DFT results

Within DFT (r2SCAN), a neutral In vacancy (V_In) in CaPt4In6 intermetallic (P-6m2) (In-rich chemical potentials) is found to have a ΔE_f of 1.53 eV.
Within r2SCAN+rVV10, zircon-type DyVO4 (remark: 4f moments left out) is found to have a net magnetic moment μ of 0.00 μB/atom.
Ce2PbC2 (cerium lead carbide) (C2/c) was studied in r2SCANh, where its calculated band gap equals 0.00 eV.
Within DFT (r2SCAN), Ni6AlGe (nickel aluminum germanide) (Fm-3m) is found to have a bulk modulus of 208 GPa.
Within r2SCAN+rVV10, Nb4FeSi (P4/mcc) is found to have a modulus of rigidity (G) of 100 GPa and a Young's modulus E of 256 GPa.
Within DFT (r2SCAN), HfPdGa2 intermetallic (Pnma) is found to have a volume per atom of 16.3 Å³ per atom.
The (111) surface of Ti3NiAl2N (Fd-3m) was studied in DFT (r2SCAN), where its chlorine adsorption energy calculated with the r²SCAN functional equals -3.069 eV.
Within r2SCAN+rVV10, Cu2Ni3Se8 (copper nickel selenide) (C2/m) is found to have an E_f of -0.26 eV atom⁻¹.
alpha-SrSiO3 was studied in G0W0@r2SCAN, where its bandgap calculated with G0W0 equals 7.88 eV.
NbW intermetallic (Cmmm) was studied in r2SCAN+rVV10, where its net magnetic moment μ equals 0.00 μB/atom.
Within DFT (r2SCAN), KNbTeO6 (P-31c) is found to have a modulus of rigidity (G) of 25 GPa and a Young's modulus E of 64 GPa. Measurements on KNbTeO6 (phase not stated) find a shear modulus of 80.6 GPa (ceramic, 298 K) and a Young's modulus of 196 GPa (ceramic, 298 K).
Ba3SrRu2O9 (barium strontium ruthenium oxide) (C2/c) was studied in r2SCAN+rVV10, where its max. atomic moment equals 1.42 Bohr magnetons, its μ_0M equals 0.00 T and its FM stabilisation energy against the most favourable competing order equals -61 meV per magnetic atom.